Simulation summary

We ran PET-OMat-S (machine-learned potential) on the Ba-Co-Ni compound BaCo3Ni2 (space group #191) and found that its formation energy is 0.30 eV per atom.
When molybdenum cobalt iridium germanide (MoCoIrGe) (space group #216) is calculated with rev-vdW-DF2, the formation energy is -0.04 eV per atom.
We ran PET-OMAD-S (machine-learned potential) on the Ir-Sn compound IrSn (space group #166) and found that its formation energy is 0.06 eV per atom.
When Ga5In3Se5S3 (space group #156) is calculated with PBEsol+D3(BJ) (remark: doubtful: it includes the strain energy of another functional's geometry), the formation energy is -0.54 eV per atom.
We ran hybrid DFT (HSE06) on MgPdO3 (space group P63/mmc) and found that its formation energy is -1.03 eV per atom.
We ran DFT-PBEsol on Sc6TeS4 (space group #12) and found that its formation energy is -1.66 eV per atom.
When MoNbSiC3 (space group #156) (P3m1 atomic arrangement with 36% mixed pairs) is calculated with DFT-PBEsol, the formation energy is 0.23 eV per atom.
When TaCoNi (space group Cmcm) is calculated with r2SCAN+rVV10, the formation energy is -0.19 eV per atom.
We ran DFT (r2SCAN) on the La-Y-Co-Ga compound LaY2Co4Ga2 (space group #12) and found that its formation energy is -0.33 eV per atom.
We ran PET-OMat-S (machine-learned potential) on the Co-Ni-Cu compound CoNi4Cu2 (space group #12) and found that its formation energy is 0.03 eV per atom.
We ran DFT-PBEsol on indium aluminum carbide (InAl2C) (space group #194) and found that its formation energy is 0.00 eV per atom.
We ran PET-MAD-S 1.6 (machine-learned potential) on CaSiBr6 (space group #148) and found that its formation energy is -1.33 eV per atom.
When the Ti-Sn compound Ti3Sn5 (space group #47) is calculated with AM05 (remark: doubtful: it includes the strain energy of another functional's geometry), the formation energy is -0.18 eV per atom.
We ran DFT (r2SCAN) on GdYP2 (space group R-3m) (remark: doubtful: it includes the strain energy of another functional's geometry) and found that its formation energy is -1.82 eV per atom.
We ran DFT-PBEsol on the Sc-Zn-Al compound Sc5Zn4Al (space group #123) and found that its formation energy is -0.41 eV per atom.
When the V-Ga-Fe compound V6GaFe (space group #200) is calculated with DFT (LDA) (remark: doubtful: it includes the strain energy of another functional's geometry), the formation energy is -0.22 eV per atom.
We ran rSCAN on PbGeSeO6 (space group #149) (remark: doubtful: it includes the strain energy of another functional's geometry) and found that its formation energy is -1.20 eV per atom.
We ran hybrid DFT (HSE06) on hafnium cobalt nickel silicide (Hf4CoNi3Si4) (space group #25) and found that its formation energy is -0.39 eV per atom.
We ran DFT-PBEsol on Sr12Ag2AlIn (space group Cmmm) and found that its formation energy is -0.12 eV per atom.
When MgNi4Zn3 (space group P4/mmm) is calculated with MACE-MPA-0 (machine-learned potential), the formation energy is -0.23 eV per atom.
We ran rVV10 on C4H6Te4 (space group P21/c) and found that its formation energy is 0.19 eV per atom.
We ran DFT-PBEsol on strontium calcium manganese arsenide (SrCaMn8As4) (space group #10) (remark: doubtful) and found that its formation energy is -0.41 eV per atom.
We ran DFT (r2SCAN) on scandium titanium bismuth oxide (Sc2TiBiO6) (space group #146) and found that its formation energy is -3.00 eV per atom.
When Pt2S2SeTe (space group P1) (P1 order with 58% unlike pairs) is calculated with hybrid DFT (HSE06) (remark: doubtful: it includes the strain energy of another functional's geometry), the formation energy is -0.41 eV per atom.